DFT results

Compound & Case & Functional & Remark & Result \\
\hline
film of GaSe(0001) (P-6m2) on monoclinic Y2SiO5(20-1) & - & r2SCAN+rVV10 & - & work of separation 0.39 J/m²; shortest distance across 2.88 Å; interface dipole -0.23 eV \\
orthorhombic ZnSb(100)/orthorhombic Sb2S3(101) heterointerface & - & r2SCAN+rVV10 with HSE06 band edges & - & valence offset (film less substrate) 1.65 eV \\
film of tetragonal ZnSiAs2(101) on tetragonal CuAlSe2(101), fit 2 & - & r2SCAN+rVV10 & - & work of separation 0.79 J/m²; shortest distance across 2.40 Å; interface dipole 0.17 eV \\
Fe(110)/La2SiO5(−101) (X1 oxyorthosilicate type) & - & r2SCAN+rVV10 with HSE06 band edges & - & electron barrier 2.42 eV \\
cubic NiO(100)/orthorhombic SrSnO3(010) heterointerface & - & r2SCAN+rVV10 with HSE06 band edges & - & valence offset (film less substrate) 1.06 eV; conduction offset (film less substrate) 2.11 eV \\
monolayer InSe on Zr(0001) & - & r2SCAN+rVV10 with HSE06 band edges & the sheet didn't stay whole; this method failed a lab check: a barrier's change between two contacts, against spectra & electron barrier 0.934 eV; hole barrier 1.478 eV \\
cubic CuBr(100)/cubic AlP(100) heterointerface, fit 2 & - & r2SCAN+rVV10 with HSE06 band edges & this method missed its lab check & valence offset (film less substrate) 0.54 eV; conduction offset (film less substrate) 0.46 eV \\
Tl(0001) on TaN(110) (rock salt structure) & - & r2SCAN+rVV10 & - & spacing 2.42 Å \\
bilayer with PbI2 on top of HfNBr & - & r2SCAN+rVV10 & - & binding energy 10.36 meV/Å²; spacing 3.631 Å; interface dipole 0.02 eV \\
cubic BeTe(110)/cubic SiGe(110) heterointerface, fit 2 & - & r2SCAN+rVV10 & this method missed its lab check & valence offset (film less substrate) -0.61 eV; conduction offset (film less substrate) 0.74 eV \\
tetragonal HfO2(100)/tetragonal FeGa3(101) heterointerface & - & r2SCAN+rVV10 with HSE06 band edges & - & valence offset (film less substrate) -3.73 eV; conduction offset (film less substrate) 1.66 eV \\
P6/mmm NbB2(10-11) on Fddd TiGe2(010) & - & r2SCAN+rVV10 & - & work of separation 2.25 J/m²; shortest distance across 2.17 Å; contact potential -0.24 eV \\
film of cubic LaRh2(111) on monoclinic SnNb2O6(100) & - & r2SCAN+rVV10 & - & shortest distance across 2.34 Å; interface dipole -1.35 eV \\
Be/Ge(100) contact & - & r2SCAN & - & interface energy 1.57 J/m² \\
tetragonal CuInSe2(101)/tetragonal CuAlSe2(101) heterointerface & - & r2SCAN+rVV10 & not checked against measurements & valence offset (film less substrate) 0.18 eV; conduction offset (film less substrate) -1.32 eV \\
film of hexagonal InGaO3(0001) on orthorhombic LaInO3(110) & - & r2SCAN+rVV10 & - & work of separation 2.31 J/m²; shortest distance across 1.80 Å; interface dipole -0.33 eV \\
P-4m2 AlInAs2(100) [zincblende (110)] on I-42d ZnSnP2(110) & - & HSE06 & not checked against measurements & valence offset (film less substrate) 0.24 eV; conduction offset (film less substrate) -0.07 eV \\
film of cubic RuAl(100) on cubic InSb(100) & - & r2SCAN+rVV10 & - & shortest distance across 2.54 Å; interface dipole 0.51 eV \\
Fe as an interstitial at the interface of SiO2 on Si(001), rough model & 0.84×10¹⁴ per cm² & r2SCAN & a nearly equal site gives another shift; an idealized interface; this method failed its lab check & segregation energy (from the interior of Si) 0.09 eV; potential step from the dopant (rise of SiO2's bands against Si's) -0.03 eV \\
NbRu on top of amorphous HfO2 & - & r2SCAN & a learned potential made the glass & work function of the parted electrode 3.895 eV; unrelaxed work of separation 2.703 J/m² \\
WTeSe on Mo0.5W0.5Te2 & - & r2SCAN+rVV10 with HSE06 band edges & - & electron barrier from the lower sheet into the upper -0.231 eV \\
Ca0.5Pb0.5TiO3/KNbO3 heterojunction on SrTiO3(001) & - & a dielectric-dependent hybrid+SOC & this method failed a lab check: barrier for electrons & electron barrier from the first layer into the second -0.621 eV \\
TiAl/GaP(100) contact & - & r2SCAN with HSE06 band edges & this method failed a lab check: a barrier's change between two contacts on one III–V crystal; this method failed a lab check: a barrier's change between two nitrides or other such compounds on Si or Ge & electron barrier 0.98 eV; hole barrier 1.25 eV \\
Cr(110) on Al-ended Nb2AlC(0001) (211 MAX structure) & - & r2SCAN+rVV10 & - & work of separation 3.77 J/m²; work of adhesion (at most twice the metal's surface energy) 3.77 J/m²; contact angle 78 degrees; spacing 2.15 Å \\